According to DFT-r2SCAN, Hg<sub>3</sub>Cs<sub>2</sub>F<sub>6</sub> in I4/mmm has a ΔH<sub>f</sub> of -1.8 eV atom⁻¹.
According to DFT-r2SCAN, NaMgAlO3 in C2/m has a ΔH<sub>f</sub> of -2.8 eV atom⁻¹.
According to DFT-r2SCAN, C1b AgMgAs has a ΔH<sub>f</sub> of -0.4 eV atom⁻¹.
At the r²SCAN+rVV10 level, Mo<sub>2</sub>NaO<sub>4</sub> in Pnma shows a ΔH<sub>f</sub> of -2.0 eV atom⁻¹.
Experiment gives Mn2(SO4)3 (phase not stated) a formation enthalpy of -635 kcal/mol, or -1.62 eV/atom (298 K). At the r²SCAN+U level, manganese(III) sulphate in P2<sub>1</sub>2<sub>1</sub>2<sub>1</sub> shows a ΔH<sub>f</sub> of -1.6 eV atom⁻¹.
According to DFT-r2SCAN, NiRb<sub>3</sub>O<sub>3</sub> in C2/m has a ΔH<sub>f</sub> of -1.3 eV atom⁻¹.
According to DFT-r2SCAN, Mn3NiC in Pm-3m has a ΔH<sub>f</sub> of 0.0 eV atom⁻¹.
At the HSEsol level, HgMgCs<sub>2</sub>F<sub>6</sub> in P6<sub>3</sub>/mmc shows a ΔH<sub>f</sub> of -2.7 eV atom⁻¹.